Computed values

Crystal	Symmetry	System	Theory	net magnetization [μB/atom]
lithium iron arsenate	Pnma, no. 62	using the LiFePO4 cell parameters	LDA	0.57